Computed values

PBEsol on r2SCAN geometries gives nickel diffusing by the vacancy mechanism in iridium monosilicide in Pnma (Si sublattice, paired with V_Si, lattice parameters b < a < c) (remark: not checked against measurements) a solute-vacancy binding energy (positive if they attract) of 0.16 eV.